Within r²SCAN, vacancy-assisted platinum migration in rhenium [No. 194] (on Re's site, paired with a vacancy of Re) is found to have a Bader atomic charge of platinum in the transition-state configuration of -0.72 e, a local magnetic moment on Pt in the transition state of 0 μB, a relaxation volume ΔV_rel at the transition state of -1.7 Å³ and a closest Pt-Re contact in the saddle-point configuration of 2.57 Å. amorphous Ta₄N with one added Pt atom (relaxed from the largest voids, mean over sites) was studied in r²SCAN (remark: a learned potential made the glass), where its net atomic charge of Pt at its resting site from Bader analysis equals -1.94 e, its Pt Bader volume at the local minimum equals 21.8 Å³, its Pt magnetic moment at the energy minimum equals 0 μB and its distance from Pt to its nearest neighbor at rest equals 2.56 Å. Within r²SCAN, vacancy-assisted platinum migration in titanium disilicide [No. 63] (on Si's site, paired with a vacancy of Si, axes a < c < b) is found to have a Bader charge on Pt in the most stable configuration of -1.49 e, a m_Pt, lowest-energy state of 0 μB, a defect-induced volume change upon relaxation, lowest-energy state of -0.2 Å³, a shortest Pt-Si distance in the lowest-energy state of 2.47 Å and a shortest Pt-Ti distance in the lowest-energy state of 2.69 Å. Within r²SCAN, Pt migration by the interstitial mechanism in NbC [Fm-3m] is found to have a Bader atomic charge of platinum in the transition-state configuration of -0.41 e, a local magnetic moment on Pt in the transition state of 0 μB, a relaxation volume ΔV_rel at the transition state of 26.9 Å³, a closest Pt-C contact in the saddle-point configuration of 1.96 Å and a closest Pt-Nb contact in the saddle-point configuration of 2.24 Å.